DFT results

Task: estimate the DFT-r2SCAN result for an O atom (bonded to 2 In, 1 Ga and 1 Zn; 3.60 Å from the defect) at interstitial H (charge -1; as a hydroxyl; nearest metals Zn at 2.2 Å, Ga at 2.2 Å, Ga at 2.6 Å, Zn at 2.8 Å and In at 3.1 Å) in amorphous InGaZnO4 (remark: such values missed their lab check; a learned potential made the glass; metals trap two of the electrons, and in HSE06 such forms are almost never as stable as charge +1; includes a lasting rearrangement of the glass).
Answer: ¹⁷O NMR quadrupolar coupling parameter C_Q 3.19 MHz and EFG asymmetry parameter η 0.31